| Formula | Space group | Method | Computed lowest direct band-gap energy E_dir [eV] |
|---|---|---|---|
| In2GaAl2As5 | I-4m2 | B3LYP | 1.610 |